Computed values

| Compound | Symmetry | Functional | Result |
|---|---|---|---|
| ZrPd12In3 | P4/mmm | r2SCAN | unscreened Drude plasma energy 3.64 eV; lowest of the three principal unscreened plasma energies 2.35 eV; plasmonic quality factor −ε_1/ε_2 at 633 nm 0.11; total solar absorptance of an opaque surface 39 %; light transmittance τ_v of a 10 nm layer 16 %; energy width ΔE of the hyperbolic window 0.00 eV |
| Nb6VSn | Cmmm, #65 | r2SCAN | unscreened Drude plasma energy 3.40 eV; lowest of the three principal unscreened plasma energies 3.06 eV; lowest plasmon excitation energy 20.57 eV; plasmonic quality factor −ε_1/ε_2 at 633 nm 0.12; total solar absorptance of an opaque surface 37 %; light transmittance τ_v of a 10 nm layer 18 % |